Simulation summary

Hf-Ti-W compound HfTiW<sub>4</sub> in F-43m, strained +1.5% in shear between [001] and [110]; PBE; near-Fermi-level density of states (DOS, window half-width ≈ 0.2 eV) 0.428 states/eV per atom; strain energy per atom 1.297 meV/atom; shear stress τ 1.556 GPa
CoZnOTe in R3m, (0001) biaxial strain, ε = +0.5%; PBE; near-Fermi-level density of states (DOS, window half-width ≈ 0.2 eV) 0.528 states/eV per atom; Fermi-surface average of v<sub>F</sub> 2.286 10⁵ m/s; strain energy per atom 0.364 meV/atom; average in-plane stress (tensile positive) 0.732 GPa